Calculated properties

| Crystal | Symmetry | Case | Functional | Remark | Result |
|---|---|---|---|---|---|
| zinc-blende ZnSe | F-43m | pair made of a Li dopant on a Zn site and a Li dopant on a Zn site, charge 0, atom: Li with 4 Se at 2.37 to 2.52 Å, part of the defect | r2SCAN ΔSCF | such values missed their lab check, which had only other elements | Li 1s core-level shift with respect to Li_Zn in the -1 charge state 0.72 eV; initial-state term of ΔE$_{B}$(Li 1s) (reference: Li on the Zn site, defect charge -1) 0.74 eV; Li 1s XPS shift due to final-state effects (referenced to lithium substituting for zinc in the -1 charge state) -0.02 eV |
| wurtzite GaN | P6$_{3}$mc | pair made of a N vacancy and a Li dopant on a Ga site, charge +1, atom: Li with 3 N at 1.93 to 1.94 Å, part of the defect | r2SCAN ΔSCF | such values missed their lab check, which had only other elements | Li 1s core-level shift with respect to Li_Ga in the -2 charge state 1.62 eV; initial-state term of ΔE$_{B}$(Li 1s) (reference: Li on the Ga site, defect charge -2) 1.60 eV; Li 1s XPS shift due to final-state effects (referenced to lithium substituting for gallium in the -2 charge state) 0.02 eV |
| monoclinic Ga$_{2}$O$_{3}$ | - | pair made of a Si dopant on a Ga site and a Li dopant on a Ga site, charge -1, on the Ga site with 4 O at 1.84 to 1.87 Å and the Ga site with 6 O at 1.94 to 2.07 Å, atom: Li with 6 O at 2.00 to 2.25 Å, part of the defect | r2SCAN ΔSCF | such values missed their lab check, which had only other elements | Li 1s core-level shift with respect to Li_Ga in the -2 charge state 0.54 eV; initial-state term of ΔE$_{B}$(Li 1s) (reference: Li on the Ga site, defect charge -2) 0.50 eV; Li 1s XPS shift due to final-state effects (referenced to lithium substituting for gallium in the -2 charge state) 0.04 eV |